Computed values

With PET-OMat-S (machine-learned potential), we obtain for Fe3Co [Cmmm, #65] a formation enthalpy of -0.01 eV per atom.

With PBEsol, we obtain for ZrTa2C3(001) [I4/mmm, #139] (20.3 Å thick film) an average nearest-neighbor distance of 2.201 Å, a film thickness t from the outermost nuclear positions of 18.16 Å and a closest atom–atom distance of 2.088 Å.

With PBEsol, we obtain for vacancy-ordered double perovskite cesium hexachlorostannate(111) (17.9 Å thick film) a surface energy σ of 0.07 J/m².

Calculations on TaNbMo2As8 [P1, #1] with r²SCAN yield a volume per atom of 17.6 Å3/atom.

With LDA, we obtain for InGaAlAs3 [Pmm2, #25] a formation enthalpy of -0.33 eV per atom.

With r²SCAN+rVV10+SOC, we obtain for Ti2Pt2GeSi(11-20) [R3m, #160] (10.4 Å thick film) (remark: doubtful: it includes the strain energy of another functional's geometry) a surface energy σ of 2.43 J/m².

With PBEsol, we obtain for a Si atom occupying a P lattice site (SiP) (next to 1 Ga and 3 In) in InGaPSb [P3m1, #156] (1 out of 8) a substitutional energy of 1.04 eV.

With r²SCAN, we obtain for a Ga atom occupying an In lattice site (GaIn) (next to 10 Au and 2 Ni) in Ni5Au7AgIn3 [Amm2, #38] (1 out of 6) a D(E) averaged from about 0.4 eV below to about 0.4 eV above EF of 0.569 states/eV per atom.